Simulation summary

Crystal	Space group	Case	Functional	Lowest optical phonon at the zone centre (negative if imaginary) [cm⁻¹]
AlBiSe	P21/m	-1.2% uniaxial strain along [010]	LDA	48.11
Ba3Sc2ZrO9	P-3m1	+4.5% biaxial strain in the (11-20) plane, other dimensions held	r2SCAN	60.54
Mg4SSe3	R3m	-	r2SCAN	44.68
Hf2NbSe2Te4	P3m1	+0.5% uniaxial strain along [11-20]	r2SCAN+D3(BJ)	18.16
ordered In1.5Ga0.5NSb	C2/m	-	r2SCAN	-131.3
BaSrAu4Ag2Zn4	C2/m	at 6 GPa	r2SCAN	36.21
TiPtRhZn	I-4m2	-	MACE-MPA-0 (machine-learned potential)	114.2
MgCd3STe3	Pm	-	PBEsol	26.42
SnNb2GaSb2	P-4m2	-	PBEsol	94.20
Ag3SO4F	P-43m	-1% uniaxial strain along [110]	SevenNet-l3i5 (machine-learned potential)	36.26
CsRbGeCl4	I4mm	+1% uniaxial strain along [110]	LDA	42.16
KMg4As3	R-3m	on the lattice of KMg4Sb3	PET-MAD-S 1.6 (machine-learned potential)	55.51
Al7P2As3Bi2	R3m	-	SevenNet-l3i5 (machine-learned potential)	23.92
GeSi3	P2/m	-	LDA	70.20
Hf2SnS3Se3	R3	-	LDA	50.07
AgAuSe2	C2/m	on the lattice of AgAuS2	PBEsol	59.79